DFT results

According to r2SCAN, Hg substituting for Zn (site 2 of 2) in Zn3Ta2O8 (space group C2/c) (1 in 6) has an energy of substitution of 3.1 eV.
At the r2SCAN level, SrAlO3 (space group Pm-3m, No. 221) shows a mean atomic volume of 11 Å³ per atom.